DFT results

1. substrate-free Hf0.5Zr0.5O2 film 6 cation layers thick, cut parallel to the (-111) plane of the monoclinic P21/c crystal, Hf and Zr in alternate planes, bare, doped with 1 Sr for Hf and 1 O vacancy per 44 Å² cell, dopants in the second cation layer: r2SCAN+rVV10 (remark: not checked against measurements; includes a move of the O vacancy to the surface) ΔE_sol (host + rock-salt SrO → doped host + monoclinic HfO2) 0.878 eV per Sr, doping-induced change in the vacuum level difference (dopant-side surface minus opposite surface) -0.62 eV
2. substrate-free ZrO2 film 6 cation layers thick, cut parallel to the (-111) plane of the monoclinic P21/c crystal, clean film with 1 Sr on the Zr sublattice and 1 O vacancy per cell (A = 44 Å²), Sr in the cation layer nearest the vacuum: r2SCAN on r2SCAN+rVV10 geometries (remark: not checked against measurements) ΔE_sol (host + rock-salt SrO → doped host + monoclinic ZrO2) -0.867 eV per Sr, doping-induced change in the vacuum level difference (dopant-side surface minus opposite surface) -1.25 eV